1. Al1 Au1 C2 V4(11-20) in P-6m2, no. 187, film 4.3 angstroms in thickness: r2SCAN nearest-neighbor distance averaged over all atoms 2.115 Å, film thickness t from the outermost nuclear positions 3.366 Å, minimum nearest-neighbour distance 1.912 Å
2. Pd6 Si1 Zn1(100) in I4/mmm, no. 139, film 4.0 angstroms in thickness: r2SCAN nearest-neighbor distance averaged over all atoms 2.511 Å, film thickness t from the outermost nuclear positions 2.955 Å, minimum nearest-neighbour distance 2.376 Å
3. Co1 Ge1 Ru1 Ti1(110) in F-43m, no. 216, film 8.4 angstroms in thickness: PBEsol nearest-neighbor distance averaged over all atoms 2.459 Å, film thickness t from the outermost nuclear positions 6.540 Å, minimum nearest-neighbour distance 2.370 Å
4. O6 Sc1 Sr2 Zr1(010) in P2_1/c, no. 14, film 11.6 angstroms in thickness: r2SCAN nearest-neighbor distance averaged over all atoms 2.136 Å, film thickness t from the outermost nuclear positions 10.64 Å, minimum nearest-neighbour distance 1.961 Å
5. Zr3N4 (trizirconium tetranitride) in R-3m, no. 166, (11-20)-oriented surface, film 3.4 angstroms in thickness: HSE06 nearest-neighbor distance averaged over all atoms 1.957 Å, film thickness t from the outermost nuclear positions 2.048 Å, minimum nearest-neighbour distance 1.943 Å
6. Mg1 Sb2 Sn2(010) in Cmc2_1, no. 36, film 8.6 angstroms in thickness: r2SCAN nearest-neighbor distance averaged over all atoms 2.905 Å, film thickness t from the outermost nuclear positions 6.309 Å, minimum nearest-neighbour distance 2.848 Å
7. Cu1 Hf1 Pd1, slab cut parallel to the (110) plane, thickness ≈ 7 Å, Zn substituted for the outermost Cu: PBEsol nearest-neighbor distance averaged over all atoms 2.686 Å, z_max − z_min of the atomic positions 4.976 Å, nearest-neighbour distance from a substitution site to the rest of the slab 2.701 Å
8. As1 Ca1 N1 Ni1(100) in P4/nmm, no. 129, film 5.5 angstroms in thickness: r2SCAN nearest-neighbor distance averaged over all atoms 2.029 Å, film thickness t from the outermost nuclear positions 3.985 Å, minimum nearest-neighbour distance 1.752 Å
9. Heusler HfPd2Sn(110) in Fm-3m, no. 225, film 4.6 angstroms in thickness: r2SCAN nearest-neighbor distance averaged over all atoms 2.711 Å, film thickness t from the outermost nuclear positions 2.630 Å, minimum nearest-neighbour distance 2.638 Å
10. Ta3W2Mo in P3m1, (11-20) surface, 9.1 Å film: r2SCAN nearest-neighbor distance averaged over all atoms 2.712 Å, film thickness t from the outermost nuclear positions 6.961 Å, minimum nearest-neighbour distance 2.667 Å
11. Ca1 Cu1 Y2(110) in P4/mmm, no. 123, film 9.9 angstroms in thickness: r2SCAN nearest-neighbor distance averaged over all atoms 3.026 Å, film thickness t from the outermost nuclear positions 8.045 Å, minimum nearest-neighbour distance 2.803 Å
12. Ca2 Cu2 Ga1, slab cut parallel to the (100) plane, thickness ≈ 8 Å, Ba substituted for the outermost Ca: PBEsol nearest-neighbor distance averaged over all atoms 2.656 Å, z_max − z_min of the atomic positions 7.545 Å, nearest-neighbour distance from a substitution site to the rest of the slab 3.054 Å
13. beta-osmium tetraphosphide(001), film 18.7 angstroms in thickness: r2SCAN nearest-neighbor distance averaged over all atoms 2.217 Å, film thickness t from the outermost nuclear positions 17.82 Å, minimum nearest-neighbour distance 2.157 Å
14. Mo1 Pt5(010) in Cmmm, no. 65, film 11.8 angstroms in thickness: r2SCAN nearest-neighbor distance averaged over all atoms 2.709 Å, film thickness t from the outermost nuclear positions 9.664 Å, minimum nearest-neighbour distance 2.687 Å
15. Ce1 Co2 Ge2(100) in I4/mmm, no. 139, film 4.0 angstroms in thickness: PBEsol nearest-neighbor distance averaged over all atoms 2.216 Å, film thickness t from the outermost nuclear positions 2.941 Å, minimum nearest-neighbour distance 2.186 Å
16. Rb2TeCl6 (rubidium hexachlorotellurate(IV)) in I4/m, no. 87, (101)-oriented surface, film 17.7 angstroms in thickness: HSE06 nearest-neighbor distance averaged over all atoms 2.737 Å, film thickness t from the outermost nuclear positions 15.09 Å, minimum nearest-neighbour distance 2.516 Å
17. L12 PdCu3(311) in Pm-3m, no. 221, film 4.4 angstroms in thickness: r2SCAN nearest-neighbor distance averaged over all atoms 2.462 Å, film thickness t from the outermost nuclear positions 3.285 Å, minimum nearest-neighbour distance 2.432 Å
18. Nb1 Ti1(100) in P4/nmm, no. 129, film 13.0 angstroms in thickness: r2SCAN nearest-neighbor distance averaged over all atoms 2.757 Å, film thickness t from the outermost nuclear positions 11.23 Å, minimum nearest-neighbour distance 2.688 Å
19. Lu2 O5 Zr1(010) in Cmcm, no. 63, film 10.9 angstroms in thickness: HSE06 nearest-neighbor distance averaged over all atoms 2.065 Å, film thickness t from the outermost nuclear positions 9.814 Å, minimum nearest-neighbour distance 1.922 Å
20. Au1 Fe2 Zr3, slab cut parallel to the (101) plane, film thickness ~9 Å, plane indexed on the ordered lattice, Ru replacing the outermost Fe atoms: PBEsol nearest-neighbor distance averaged over all atoms 2.648 Å, z_max − z_min of the atomic positions 7.509 Å, nearest-neighbour distance from a substitution site to the rest of the slab 2.518 Å
21. Ca1 Cu1 Sb1(11-20) in P6_3/mmc, no. 194, film 8.8 angstroms in thickness: r2SCAN nearest-neighbor distance averaged over all atoms 2.689 Å, film thickness t from the outermost nuclear positions 6.912 Å, minimum nearest-neighbour distance 2.481 Å
22. Ir2 Zr1(001) in I4_1/amd, no. 141, film 12.3 angstroms in thickness: r2SCAN nearest-neighbor distance averaged over all atoms 2.754 Å, film thickness t from the outermost nuclear positions 10.09 Å, minimum nearest-neighbour distance 2.736 Å
23. Hf1 S4 Sb1 in C2/m, no. 12, two-dimensional (2D) nanosheet, N = 2 layers: r2SCAN+D3(BJ) nearest-neighbor distance averaged over all atoms 2.561 Å, z_max − z_min of the atomic positions 8.851 Å, average layer spacing d_avg 5.917 Å
24. AuInTe2 in Pccm, sheet, 2 layers: HSE06+D3 nearest-neighbor distance averaged over all atoms 2.640 Å, z_max − z_min of the atomic positions 8.440 Å, average layer spacing d_avg 5.261 Å